DFT results

According to PET-OMAD-S (machine-learned potential), TaRu₂In (Fm-3m) has a polycrystalline P-wave velocity of 5.351 km s⁻¹, a S-wave velocity of the polycrystalline material of 2.916 km s⁻¹ and a Debye temperature derived from elastic moduli of 387.6 K.

According to r2SCAN, Al₄N₃Sb (P3m1) (at p = 3 GPa) has a mass density of 4.059 g/cm3, a mean NN distance of 1.985 Å and a mean bond length between the Sb site and its 4 nearest neighbours of 2.990 Å.

According to rVV10, SnMoS₂Se₂ (P-6m2) has a minimum optical phonon frequency ω_min at the Γ point (imaginary modes negative) of -40.62 1/cm.

At the r2SCAN level, Ti₄InC₂Se (P-6m2) shows a basal-plane resistivity due to electron-phonon scattering at 300 K of 14.18 μΩ·cm, a ρph(300 K) along c of 34.00 μΩ·cm, a λe-ph of 0.138 and an electron mean free path λ (300 K) of 15.34 nm.

At the r2SCAN+D3(BJ)-ATM level, Rb2LuScS4 (P2/m) shows a static relative permittivity of 12.

At the HSE06 level, NbMoN (P4/nmm) (+1% equibiaxial strain in (001)) shows a mean atomic volume of 12 Å3/atom.

At the HSE06 level, Ir₂CdGa (P4/mmm) shows a Debye temperature derived from elastic moduli of 325.4 K.

According to HSE06, CdAl₄Sb₄S (R3m) has a ΔEf of -0.4 eV per atom.

At the PBEsol level, Si₂Ge₃C (Imm2) shows a mean atomic volume of 18 Å3/atom.

According to r2SCAN, CuAu-ordered GaAlAs₂ (at p = 2 GPa) (remark: without LO-TO splitting) has an ω_max(Γ) of 385 1/cm.

According to MACE-MPA-0+D3(BJ) (machine-learned potential), PdO₂ (R-3m) has a mean atomic volume of 12 Å3/atom.

According to PBEsol, Cr₂Co (Fd-3m) (-1% equibiaxial strain in (111)) has a mean atomic volume of 11 Å3/atom.